At the DFT-PBEsol level, wurtzite GaN with 16.7% Cr on the cation sublattice (zero stress, single Ga40Cr8N48 SQS, homogeneous polarization switching via the nonpolar h-BN-like phase) (remark: not checked against measurements) shows a ferroelectric switching energy barrier of 335.0 meV per formula unit and an energy of the polarization-reversed state with respect to the starting state, for a fixed dopant arrangement of 4.3 meV per formula unit.
At the DFT-PBEsol level, HfO2 in the polar orthorhombic Pca2_1 structure with Se substituted on 1.56% of the anion sites (no applied stress, Hf32O63Se supercell, polarity inversion in 32 f.u. via the lowest-energy unconstrained route found) (remark: not checked against measurements) shows a ferroelectric switching energy barrier of 41.4 meV per formula unit.
According to r2SCAN+rVV10, wurtzite GaN with Mg on 8.33% of the cation sites and Ti on 8.33% of the cation sites ((0001) film at +2% biaxial strain, one quasi-random Ga40Mg4Ti4N48 cell, uniform polarization reversal through the layered hexagonal structure) (remark: not checked against measurements) has a ferroelectric switching energy barrier of 355.2 meV per formula unit, an energy of the polarization-reversed state with respect to the starting state, for a fixed dopant arrangement of 3.0 meV per formula unit and a switched charge density along c divided by two (P_s) of 123.0 μC/cm².
At the DFT (LDA) level, B4-type AlN with 16.7% of its cation sites occupied by Y, columnar dopant ordering along the c axis (stress-free Al40Y8N48 supercell, coherent polarization reversal via the layered hexagonal structure) (remark: not checked against measurements) shows a ferroelectric switching energy barrier of 257.7 meV per formula unit and an energy of the polarization-reversed state with respect to the starting state, for a fixed dopant arrangement of -0.1 meV per formula unit.
According to r2SCAN+rVV10, polar orthorhombic ZrO2 (space group Pca2_1) with 12.5% of the cations replaced by Gd and 6.25% of the anions replaced by F (zero external stress, single Zr28Gd4O60F4 SQS cell, lowest-lying free (unconstrained) switching path found, 32-f.u. cell) (remark: not checked against measurements) has a ferroelectric switching energy barrier of 41.0 meV per formula unit.
At the DFT-PBEsol level, wurtzite Al0.75Sc0.25N co-doped with Zn (8.33% of cation sites) and Hf (8.33% of cation sites) (zero stress, single Al28Sc12Hf4Zn4N48 SQS, homogeneous polarization switching via the nonpolar h-BN-like phase) (remark: not checked against measurements) shows a ferroelectric switching energy barrier of 49.5 meV per formula unit, an energy of the polarization-reversed state with respect to the starting state, for a fixed dopant arrangement of 4.9 meV per formula unit and a switched charge density along c divided by two (P_s) of 106.5 μC/cm².
According to r2SCAN+rVV10, polar orthorhombic (Pca21) ZrO2 ((101) film at +2% biaxial strain, uniform polarization reversal through the tetragonal structure) (remark: not checked against measurements) has a ferroelectric switching energy barrier of 26.4 meV per formula unit, a switched charge density along c divided by two (P_s) of 47.4 μC/cm² and a spontaneous polarization along the film normal of 33.5 μC/cm².
According to DFT-r2SCAN, polar orthorhombic (Pca21) Hf0.5Zr0.5O2 with La on 3.12% of the cation sites and H on 1.56% of the anion sites (stress-free, one quasi-random Zr16Hf15LaO63H cell, uniform polarization reversal with the polar and spacer layers swapping roles) (remark: not checked against measurements; another path to the same state is lower) has a ferroelectric switching energy barrier of 67.5 meV per formula unit.